Computed values

Within r2SCAN ΔSCF on r2SCAN+rVV10 geometries, a C atom (in CO; bonded to O, and to Ge of the surface) of reacted W(CO)6 (split into C5O5W (on Ge) and CO (on Ge)) on bare Ge(100), with buckled dimers (p(2×2)) (coverage 0.78 per nm²) (remark: its lab check passed, but had no case like this; other products may be lower; less sure, as electrons probably drifted into a level that the hole pulls down) is found to have a C 1s BE (vs. E_vac of the adsorbate-free surface, one-point calibration to experiment) of 291.45 eV. the protonolysis reaction Ti(CH3O)2Cl2(g) + CH3OH(g) → Ti(CH3O)3Cl(g) + HCl(g) was studied in ωB97M-V//ωB97X-D3(BJ) (remark: this method missed its lab check on activation energies; the saddle lies below the separated products), where its enthalpic barrier at 298 K from infinitely separated reactants along the singlet reaction path equals 8.2 kJ mol⁻¹. layered hexagonal ZnO alloyed with Ca (25% of the cation sublattice), flat layers imposed (on a wurtzite-phase (0001) template at +2% epitaxial strain, single quasirandom Zn36Ca12O48 supercell) was studied in DFT-LDA (remark: not checked against measurements), where its relative energy with respect to the wurtzite film equals 101.0 meV per formula unit. P incorporated on the Zn sublattice in indium gallium zinc oxide (ZnInGaO4) (space group R3m) (ordered model, q = +3, n_def = 1×10²⁰ cm⁻³, without phonon-carrier scattering) was studied in r2SCAN + T-matrix and Boltzmann transport (remark: this method missed its lab check on dopants that give free carriers; the defect's scattering is probably a little low; the real, disordered material conducts heat much less well), where its average rate of phonon scattering by defects at 0.5 THz equals 0.10 ns⁻¹ and its average rate of phonon scattering by defects at 1 THz equals 2.2 ns⁻¹. Within transition-state theory on HSE06-D3(BJ)//r2SCAN+rVV10 with a ωB97M-V cluster correction, the reaction Mg-O-H* + Ti(OMe)4 → Mg-O-Ti(OMe)3* + MeOH (next cycle's ligand exchange; following O-H* + MgCp2 → O-Mg(C5H5)* + CpH and then O-Mg(C5H5)* + H2O → O-Mg(OH)* + CpH; the grafted Mg is bonded to two O and one OH of the surface) on α-cristobalite SiO2(101) with 4.9 single silanols per nm² (1.63 nm² cell) (remark: r2SCAN+rVV10 missed its lab check on barriers; the products lie above the transition state; the starting surface has a lower form) is found to have a log10 of the rate constant (s⁻¹) for reaction from the adsorbed state at 100 °C of 1.4, a log10 of the rate constant (s⁻¹) for reaction from the adsorbed state at 200 °C of 3.8, a log10 of the rate constant (s⁻¹) for reaction from the adsorbed state at 300 °C of 5.3 and a log10 of the rate constant (s⁻¹) for reaction from the adsorbed state at 400 °C of 6.4. Within r2SCAN on HSE06 geometries, Mg incorporated on the Hf sublattice in polar orthorhombic hafnia (space group Pca2_1) (charge -1, spin 1/2, about C1 symmetry, nucleus: O with 3 Hf at 2.05 to 2.15 Å, 2.76 Å from the atom with the most spin) (remark: this charge is never the stable one; the electron may be partly the host's own; in a test radical the isotropic part was over 25% off the all-electron value) is found to have a ¹⁷O isotropic hyperfine coupling constant of -6.06 MHz and an axial component of the ¹⁷O hyperfine tensor, (A∥ − A_iso)/2 of -4.81 MHz. antipolar orthorhombic (Pbca) ZrO2 with Al on 6.25% of the cation sites and V on 6.25% of the cation sites (stress-free, one quasi-random Zr28Al2V2O64 cell) was studied in r2SCAN+rVV10, where its CN_eff(O) equals 3.3 and its average first-shell bond length of O equals 2.104 Å. Within ωB97M-V with measured sublimation enthalpies, the reaction Rh(hfac)(CO)2(g) + 17/2 H2(g) → Rh(s) + 4 CO(g) + 3 CH4(g) + 6 HF(g) (hfac: hexafluoroacetylacetonate) (remark: this method missed its lab check) is found to have a ΔH_rxn(298 K) of -4.65 eV. a shorted capacitor of polar (Pca21) Hf0.5Zr0.5O2 (111) between Rh(111) electrodes (6 cation planes thick, ordered alloy, fcc Rh strained to fit the film, abrupt single-domain model, polarization counted from cubic fluorite, with 1/2 F added for each outermost cation at its top interface, at the top electrode) was studied in RPBE on r2SCAN+rVV10 geometries (remark: the same calculation in r2SCAN+rVV10 missed its lab check; rough, as the potential in the film isn't linear; includes any change in the interface's bonding), where its n-type Schottky barrier for P away from the electrode relative to P toward it equals -0.37 eV. An O atom (neighbours Ga at 1.82 Å (which has 4 O), Zn at 1.87 Å (4 O), Zn at 1.93 Å (4 O)) in Ga-Zn-O in the amorphous phase (Ga:Zn at. ratio 2:1) (undefected host, quenched structure no. 7, broadening width 1 eV, energies corrected to reproduce the experimental peak in ZnO) was studied in r2SCAN with half a core hole (remark: such values missed their lab check; a learned potential made the glass), where its O K-edge onset energy (σ = 0.25 Mb) equals 532.32 eV, its intensity-weighted mean energy of the O K-edge absorption (528–548 eV) equals 539.21 eV, its energy of the 1st of 3 peaks in the oxygen K-edge X-ray absorption spectrum equals 535.1 eV, its O K-edge absorption peak energy (2nd of 3 peaks) equals 538.6 eV and its position of the 3rd of 3 oxygen K-edge X-ray absorption peaks equals 547.4 eV. Within HSE, S on C's site next to a vacancy of Si in 4H-SiC (space group P63mc) (4H polytype, charge -1, spin 1/2, on the hexagonal site of C and the quasi-cubic site of Si, about C1 symmetry, nucleus: C with 4 Si at 1.87 to 1.91 Å, 2.91 Å from the atom with the most spin) is found to have an isotropic ¹³C hyperfine coupling constant of 18.0 MHz, a dipolar ¹³C hyperfine coupling constant T (A∥ = a_iso + 2T) of 4.89 MHz, a N↑ − N↓ in the atom's Voronoi cell of 0.044 electrons, a s-orbital spin population in the atom's PAW sphere of 0.003 electrons and a net p-electron spin within the atom's projector augmented-wave sphere of 0.025 electrons. Within rev-vdW-DF2, the dissociation of adsorbed CH3CHCH into adsorbed CH3CCH and H on Ir(100) (remark: not checked against measurements) is found to have a reaction energy for separately adsorbed reactants and products of -1.00 eV. Within HSE, an As vacancy near the interface of In0.5Al0.5As strained in-plane to the In0.5Ga0.5As(001) lattice (5.1 Å from interface 1 on the In0.5Al0.5As side, at a site with 2 Al and 2 In nearest neighbours) (remark: one site in one model; shallow levels aren't counted) is found to have a lowest-energy charge state over the entire In0.5Ga0.5As bandgap of 1 e. Within transition-state theory on r2SCAN on r2SCAN+rVV10 geometries, one H2O molecule in As2Se3 (amorphous) (remark: not checked against measurements; a learned potential made the glass; may hold only below about 10^3 Pa; uncertain by an order of magnitude or more; a real film may be far more permeable; in some cells one of the path's saddles is unconfirmed, so the barrier may be too low, or a lower path may be missing) is found to have a log10 P (P in mol m⁻¹ s⁻¹ Pa⁻¹, dilute gas, 25 °C, median of 5 cells) of -24.0. Within PBE0-D3(BJ)//ωB97X-D3(BJ), the initial complex formed between Zr(CH3O)2Cl2 and CH3OH in the gas phase before protolytic cleavage to Zr(CH3O)3Cl and HCl (total electron spin 0) (remark: not checked against measurements) is found to have a ΔH(298 K) relative to separated reactants of -62.1 kJ mol⁻¹. Within r²SCAN, an O atom (neighbours Zn at 1.97 Å (which has 3 O), Ga at 1.97 Å (5 O), Zn at 2.03 Å (4 O), In at 2.19 Å (6 O); 2.66 Å from the defect) at an O vacancy with one H 3.4 Å away (charge -1; as H on metal; the missing O was bonded to 1 Ga and 2 Zn; the metals nearest to the vacant site are Zn at 1.6 Å, Zn at 1.7 Å, Zn at 2.1 Å, Zn at 2.2 Å and Zn at 3.3 Å) in amorphous phase of In-Ga-Zn-O with 1:1:4 cation stoichiometry (remark: such values missed their lab check; a learned potential made the glass; it may ionize in a larger cell; metals trap two of the electrons, and in HSE06 such forms are almost never as stable as charge +1; includes a lasting rearrangement of the glass) is found to have an oxygen-17 quadrupolar coupling C_Q of -2.52 MHz and an EFG asymmetry parameter η of 0.38.